Task: estimate the PET-MAD-S 1.6 (machine-learned potential) result for Cu8Ir (space group I4/mmm) (+1.5% [110] uniaxial strain).
Answer: frequency of the lowest Γ-point optical mode (negative values denote imaginary frequencies) 118.3 cm⁻¹

Q: What does DFT-HSE06 give for Sc2InYTe2 (space group P4mm)?
A: The frequency of the lowest Γ-point optical mode (negative values denote imaginary frequencies) is 38.25 cm⁻¹.

Task: estimate the DFT-PBEsol result for WRuP2 (space group P63/mmc).
Answer: frequency of the lowest Γ-point optical mode (negative values denote imaginary frequencies) 96.90 cm⁻¹

Q: What does DFT-PBEsol give for Ca2Ta2O7 (space group Fd-3m) (at 2.5 GPa)?
A: The frequency of the lowest Γ-point optical mode (negative values denote imaginary frequencies) is 52.95 cm⁻¹, the ε∞ (isotropic average) is 4.934, the orientationally averaged refractive index in the long-wavelength limit is 2.221 and the birefringence Δn (ne − no) is 0.000.

Task: estimate the HSE03 result for CoSc2 (space group I4/mcm).
Answer: frequency of the lowest Γ-point optical mode (negative values denote imaginary frequencies) 122.8 cm⁻¹

Task: estimate the DFT-PBEsol result for CdAuNi2 (space group P4/mmm) (-1% [100] uniaxial strain).
Answer: frequency of the lowest Γ-point optical mode (negative values denote imaginary frequencies) 92.23 cm⁻¹

Q: What does MACE-MPA-0 (machine-learned potential) give for LaCd (space group Cmcm)?
A: The frequency of the lowest Γ-point optical mode (negative values denote imaginary frequencies) is 47.95 cm⁻¹.

Q: What does DFT-HSE06 give for TaCo2Al (space group Fm-3m) (-2.25% uniaxial strain along [110])?
A: The frequency of the lowest Γ-point optical mode (negative values denote imaginary frequencies) is 194.9 cm⁻¹.

Task: estimate the DFT (LDA) result for AlGaIn2P4 (space group Pm).
Answer: frequency of the lowest Γ-point optical mode (negative values denote imaginary frequencies) 52.42 cm⁻¹

Q: What does DFT-PBEsol give for Al4P2AsSb (space group R3m)?
A: The frequency of the lowest Γ-point optical mode (negative values denote imaginary frequencies) is 48.72 cm⁻¹, the mean phonon thermal conductivity κph at a temperature of 300 K is 22.42 W m-1 K-1, the lattice thermal conductivity perpendicular to the c axis at room temperature is 28.35 W m-1 K-1 and the Tr(κL)/3 at room temperature with zero isotopic mass variance is 22.56 W m-1 K-1.

Q: What does DFT-HSE06 give for Al4Co3Pt (space group P4/mmm)?
A: The frequency of the lowest Γ-point optical mode (negative values denote imaginary frequencies) is 64.43 cm⁻¹.

Q: What does DFT-PBEsol give for AlSc2Ga2N5 (space group R3m)?
A: The frequency of the lowest Γ-point optical mode (negative values denote imaginary frequencies) is 101.0 cm⁻¹, the ε∞ (isotropic average) is 9.097 and the orientationally averaged refractive index in the long-wavelength limit is 3.016.

Q: What does DFT-PBEsol give for GaCuMg4 (space group I422) (under biaxial strain of +3% in the (100) plane)?
A: The frequency of the lowest Γ-point optical mode (negative values denote imaginary frequencies) is 100.2 cm⁻¹.

Task: estimate the DFT-r2SCAN result for GaMo2C MAX phase (space group P63/mmc).
Answer: frequency of the lowest Γ-point optical mode (negative values denote imaginary frequencies) 80.57 cm⁻¹

Q: What does DFT-r2SCAN give for aluminum monotelluride (space group Fm-3m) (-0.75% [001] uniaxial strain)?
A: The frequency of the lowest Γ-point optical mode (negative values denote imaginary frequencies) is 116.9 cm⁻¹.

Task: estimate the r²SCAN+D3(BJ) result for Mg2ZnI6 (space group C2/m) (on the lattice of Mg2CdI6).
Answer: frequency of the lowest Γ-point optical mode (negative values denote imaginary frequencies) 34.81 cm⁻¹

Q: What does DFT-PBEsol give for Ga3AsBi2 (space group Cmc21) (remark: metallic, and in good metals electrons carry most of the heat; the lattice part leaves out scattering by electrons, so may be too high)?
A: The frequency of the lowest Γ-point optical mode (negative values denote imaginary frequencies) is 25.33 cm⁻¹, the mean phonon thermal conductivity κph at a temperature of 300 K is 5.642 W m-1 K-1 and the Tr(κL)/3 at room temperature with zero isotopic mass variance is 5.664 W m-1 K-1.

Q: What does PET-OMat-S (machine-learned potential) give for AlAu2Zn (space group P4/mmm) (remark: doubtful: it relaxed to a cell whose proportions differ from the given one's by over 8%)?
A: The frequency of the lowest Γ-point optical mode (negative values denote imaginary frequencies) is 40.80 cm⁻¹.

Task: estimate the DFT-PBEsol result for eta-Sn4Au (space group Ccce) (under biaxial strain of +1.6% in the (001) plane, other dimensions fixed).
Answer: frequency of the lowest Γ-point optical mode (negative values denote imaginary frequencies) 31.03 cm⁻¹

Task: estimate the SG4 result for GaAl4N5 (space group Imm2).
Answer: frequency of the lowest Γ-point optical mode (negative values denote imaginary frequencies) 152.4 cm⁻¹, ε∞ (isotropic average) 4.898 and orientationally averaged refractive index in the long-wavelength limit 2.213

Task: estimate the vdW-DF2 result for In3Al2AsSb4 (space group R3m).
Answer: frequency of the lowest Γ-point optical mode (negative values denote imaginary frequencies) 25.05 cm⁻¹

Task: estimate the PET-MAD-S 1.6 (machine-learned potential) result for PbLiSb (space group F-43m).
Answer: frequency of the lowest Γ-point optical mode (negative values denote imaginary frequencies) 97.33 cm⁻¹

Q: What does r²SCAN+D4 give for NaKSe (space group P4/nmm)?
A: The frequency of the lowest Γ-point optical mode (negative values denote imaginary frequencies) is 83.07 cm⁻¹, the ε∞ (isotropic average) is 3.534, the orientationally averaged refractive index in the long-wavelength limit is 1.880 and the birefringence Δn (ne − no) is -0.003.

Q: What does PET-OMat-S+D3(BJ) (machine-learned potential) give for Cu2MgSiSe2Te2 (space group Fmm2)?
A: The frequency of the lowest Γ-point optical mode (negative values denote imaginary frequencies) is 38.09 cm⁻¹.